Simulation summary

Ti$_3$Tc$_3$BP$_2$ (space group P$\bar{6}$2m, No. 189); r²SCAN; magnetic moment per atom 0.0 μ_B/atom
Mo$_2$P$_3$ (space group Cmc2$_1$, No. 36); r²SCAN; theoretical VBM–CBM gap 0.0 eV
Y$_2$SeS$_2$ (space group Immm, No. 71); r²SCAN; theoretical smallest direct band-gap energy E$_g$,dir 2.62 eV
Mg2FeRuB2 (space group F222); r²SCAN; formation energy per atom -0.1 eV/atom
Bi$_2$TeBr (space group R$\bar{3}$m, No. 166); optB86b-vdW; ρ$_{calc}$ 7.40 g cm⁻³; energy relative to the most stable decomposition products 17 meV per atom; D(E$_F$) 0.03 per eV per atom
KInF$_4$ (space group Cmc2$_1$, No. 36); r²SCAN, of the electrons alone, at long wavelengths; index of refraction (n) 1.420; optical birefringence 0.011
MgZnSe2 (space group I-42d); r²SCAN+rVV10; formation energy per atom -1.1 eV/atom
BaMn$_2$N$_2$ (space group I4/mmm, No. 139); r²SCAN; average volume per atom 15 A^3/atom